DFT results

Compound & System & Functional & Remark & Result \\
\hline
adsorbed layer of (CH3)3CN on Al-terminated Al3Ta(110) & lateral cell area: 1.86 nm² & RPBE//rev-vdW-DF2 & not checked against measurements; the surface itself rearranges; at best metastable in rev-vdW-DF2; may be far too high, as forms that rebuild the surface were set aside & Ē_f per adsorbate (θ = 5.4 nm⁻², zero of energy: CH4(g), NH3(g), H2(g)) 6.35 eV \\
adsorbed layer of SiCl on Si-terminated Mo3Si(110) & lateral cell area: 1.35 nm² & rev-vdW-DF2 & not checked against measurements & Ē_f per adsorbate (θ = 0.7 nm⁻², zero of energy: SiH4(g), HCl(g), H2(g)) -1.50 eV; Ē_f per adsorbate (θ = 3.0 nm⁻², zero of energy: SiH4(g), HCl(g), H2(g)) -1.59 eV; Ē_f per adsorbate (θ = 4.4 nm⁻², zero of energy: SiH4(g), HCl(g), H2(g)) -1.54 eV; Ē_f per adsorbate (θ = 5.9 nm⁻², zero of energy: SiH4(g), HCl(g), H2(g)) -1.49 eV; Ē_f per adsorbate (θ = 7.4 nm⁻², zero of energy: SiH4(g), HCl(g), H2(g)) -1.42 eV; Ē_f per adsorbate (θ = 8.9 nm⁻², zero of energy: SiH4(g), HCl(g), H2(g)) -1.30 eV \\
atomic I adlayer on Si-terminated tetragonal MoSi2(112) & lateral cell area: 1.24 nm² & r²SCAN+rVV10//rev-vdW-DF2 & not checked against measurements & integral formation energy per adsorbate at 0.8 nm⁻², referred to gaseous I2 -1.75 eV; integral formation energy per adsorbate at 1.6 nm⁻², referred to gaseous I2 -1.71 eV; integral formation energy per adsorbate at 3.2 nm⁻², referred to gaseous I2 -1.63 eV; integral formation energy per adsorbate at 4.8 nm⁻², referred to gaseous I2 -1.56 eV \\
O adatom layer on Al3Sc(111) terminated by both Al and Sc atoms & lateral cell area: 1.16 nm² & RPBE//rev-vdW-DF2 & not checked against measurements & integral formation energy per adsorbate at 0.9 nm⁻², referred to gaseous O2 -4.10 eV; integral formation energy per adsorbate at 13.8 nm⁻², referred to gaseous O2 -4.22 eV \\
an adlayer of CH3O on N/Ti-terminated TiN(100) & 1.07 nm² cell & RPBE//rev-vdW-DF2 & not checked against measurements & Ē_f per adsorbate (θ = 9.3 nm⁻², zero of energy: CH4(g), H2O(g), H2(g)) 0.92 eV; Ē_f per adsorbate (θ = 10.2 nm⁻², zero of energy: CH4(g), H2O(g), H2(g)) 1.11 eV; Ē_f per adsorbate (θ = 11.2 nm⁻², zero of energy: CH4(g), H2O(g), H2(g)) 1.30 eV \\
an adlayer of atomic C on Si-terminated NbSi2(10-12) & 1.53 nm² cell & RPBE//rev-vdW-DF2 & not checked against measurements; the surface itself rearranges; at best metastable in rev-vdW-DF2 & ΔEf per adsorbate at 5.9 nm^-2 vs. CH4(g) and H2(g), mean 2.46 eV; ΔEf per adsorbate at 8.5 nm^-2 vs. CH4(g) and H2(g), mean 2.53 eV \\
an adlayer of atomic H on Si-terminated tetragonal WSi2(112) & 1.24 nm² cell & rev-vdW-DF2 & not checked against measurements; the surface itself rearranges & integral formation energy per adsorbate at 19.3 nm⁻², referred to gaseous H2 -0.11 eV \\
MeC(NMe)2 adsorbate layer on Ni(111) & 0.85 nm² cell, Me-amd: N,N'-dimethylacetamidinate & rev-vdW-DF2 & not checked against measurements & Ē_f per adsorbate (θ = 1.2 nm⁻², zero of energy: CH4(g), NH3(g), H2(g)) 3.18 eV; Ē_f per adsorbate (θ = 2.4 nm⁻², zero of energy: CH4(g), NH3(g), H2(g)) 3.27 eV; Ē_f per adsorbate (θ = 3.5 nm⁻², zero of energy: CH4(g), NH3(g), H2(g)) 3.57 eV \\